Calculated properties

## Mo2NbTaSe8, 2D slab, uniaxial strain of +1.5% in the sheet plane, transverse to the shortest primitive vector, no Poisson relaxation
LDA results
density of states within about 0.2 eV of the Fermi energy: 0.601 states/eV per atom

## Hg6Mo (space group Fm-3m, no. 225)
PBE results
remark: doubtful
density of states within about 0.2 eV of the Fermi energy: 0.370 states/eV per atom

## WHfN2 (space group P-6m2, no. 187), +1.5% isotropic strain within the (0001) plane
PBE results
density of states within about 0.2 eV of the Fermi energy: 0.323 states/eV per atom
average Fermi velocity: 2.783 10⁵ m/s

## ordered Ta0.5Nb0.5B (space group Amm2, no. 38), shear strain of +1.5% between the [001] and [100] directions
PBEsol results
density of states within about 0.2 eV of the Fermi energy: 0.222 states/eV per atom
average Fermi velocity: 6.087 10⁵ m/s
strain energy: 1.645 meV per atom
stress in shear: 3.158 GPa

## B27 titanium monosilicide, [100] axis strained uniaxially by -1.2%
LDA results
density of states within about 0.2 eV of the Fermi energy: 0.290 states/eV per atom
strain energy: 1.268 meV per atom
uniaxial normal stress (compression negative): -2.261 GPa

## Au3Be4Mg (space group R3, no. 146)
r2SCAN results
density of states within about 0.2 eV of the Fermi energy: 0.179 states/eV per atom

## NbZrPbBaO6 (space group P4mm, no. 99)
PBE results
density of states within about 0.2 eV of the Fermi energy: 0.281 states/eV per atom

## Al3Cu4Ag3 (space group P3m1, no. 156), +1.5% isotropic strain within the (0001) plane
r2SCAN results
density of states within about 0.2 eV of the Fermi energy: 0.211 states/eV per atom
half-trace of the in-plane stress tensor (compression negative): 2.718 GPa

## Pt3PdGe2Si2 (space group Pm, no. 6), lattice parameters set to PdNi3Ge2Si2 values
PBEsol results
density of states within about 0.2 eV of the Fermi energy: 0.222 states/eV per atom

## PtIrS2Te2 (space group Cm, no. 8), +1.5% isotropic strain within the (001) plane
PBE+D3(BJ) results
density of states within about 0.2 eV of the Fermi energy: 0.295 states/eV per atom
strain energy: 3.297 meV per atom
half-trace of the in-plane stress tensor (compression negative): 1.734 GPa

## B1 yttrium antimonide, lattice parameters set to YBi values
PW91 results
density of states within about 0.2 eV of the Fermi energy: 0.141 states/eV per atom

## silver ferrite (AgFeO2) (space group R-3m, no. 166)
PBEsol results
density of states within about 0.2 eV of the Fermi energy: 0.849 states/eV per atom
average Fermi velocity: 1.219 10⁵ m/s
near-EF spin polarization: -89.04 %
largest single-site spin moment (m_max): 1.054 μB

## CoPtIr2Si4 (space group Pm, no. 6)
rSCAN results
density of states within about 0.2 eV of the Fermi energy: 0.215 states/eV per atom

## AgLa (space group Pm-3m, no. 221)
WC results
density of states within about 0.2 eV of the Fermi energy: 1.059 states/eV per atom
average Fermi velocity: 4.700 10⁵ m/s

## Zn2Ge (space group Fd-3m, no. 227)
r2SCAN results
density of states within about 0.2 eV of the Fermi energy: 0.335 states/eV per atom

## Pt4FeDy (space group P-6m2, no. 187)
PBEsol results
density of states within about 0.2 eV of the Fermi energy: 1.692 states/eV per atom
near-EF spin polarization: -56.21 %
largest single-site spin moment (m_max): 4.574 μB

## VTaS5 (space group Pm, no. 6)
PW91 results
density of states within about 0.2 eV of the Fermi energy: 0.487 states/eV per atom

## Mn4ScNaAs4 (space group C2/m, no. 12), +2% isotropic strain within the (010) plane
PBE results
density of states within about 0.2 eV of the Fermi energy: 0.602 states/eV per atom
near-EF spin polarization: -11.35 %
largest single-site spin moment (m_max): 2.032 μB

## B5N4P (space group R3m, no. 160), -4.5% isotropic strain within the (0001) plane
PBE results
density of states within about 0.2 eV of the Fermi energy: 0.098 states/eV per atom
strain energy: 43.31 meV per atom
half-trace of the in-plane stress tensor (compression negative): -24.12 GPa

## copper nickel tin sulfide (Cu2NiSnS4) (space group I-4, no. 82), (001) in-plane biaxial strain of -2.25%, no out-of-plane cell relaxation
PBEsol results
density of states within about 0.2 eV of the Fermi energy: 0.688 states/eV per atom
largest single-site spin moment (m_max): 0.000 μB
half-trace of the in-plane stress tensor (compression negative): -4.445 GPa

## Nb2HfN3 (space group I4/mmm, no. 139)
PBEsol results
density of states within about 0.2 eV of the Fermi energy: 0.365 states/eV per atom

## RhCo3Pt (space group R3m), -0.8% biaxial strain in the (0001) plane
LDA results
density of states within about 0.2 eV of the Fermi energy: 1.342 states/eV per atom
near-EF spin polarization: -26.19 %
largest single-site spin moment (m_max): 1.666 μB

## Ru2PbBaO6 (space group I-42m, no. 121), lattice parameters set to SrPbRu2O6 values
PBE results
density of states within about 0.2 eV of the Fermi energy: 0.446 states/eV per atom
near-EF spin polarization: -19.06 %
largest single-site spin moment (m_max): 1.215 μB

## ordered Sn0.625Ge0.375 (space group P-43m, no. 215), +1.2% isotropic strain within the (001) plane
PBEsol results
density of states within about 0.2 eV of the Fermi energy: 0.071 states/eV per atom
strain energy: 1.915 meV per atom
half-trace of the in-plane stress tensor (compression negative): 0.885 GPa